BaAg5 [P6/mmm, hexagonal] (structure optimized with r2SCAN) was studied in PBEsol + Boltzmann transport with a constant relaxation time (remark: the same calculation in r2SCAN missed its lab check on Hall coefficients for a constant mean free path; a component's sign depends on the scattering that is assumed; so anisotropic that a polycrystal's value can lie far from the mean), where its ordinary low-field Hall coefficient RH for B ∥ a at 295 K (negative for electrons) equals 0.635 ×10⁻¹⁰ m³/C, its initial slope dρ_H/dB of the ordinary Hall resistivity at 295 K for B ∥ c (negative if electron-like) equals -5.24 ×10⁻¹⁰ m³/C and its 295 K ordinary Hall coeff. (low field, avg. over directions, − for electrons, + for holes) equals -1.32 ×10⁻¹⁰ m³/C. InAs (F-43m) with S on 3.7% of the As sites (6.6×10²⁰ cm⁻³) (periodic array of neutral dopants, at the undoped r2SCAN+rVV10 lattice, no spin-orbit coupling) was studied in HSE06 on r²SCAN geometries (remark: this method missed its lab check), where its rigid-band blue shift of the absorption edge of the undoped host at the same electron density equals 1.514 eV, its rigid-band electron optical effective mass of the undoped host at equal carrier density equals 0.233 m_e and its rigid-band unscreened plasma energy of the pristine host at equal electron density equals 1.97 eV.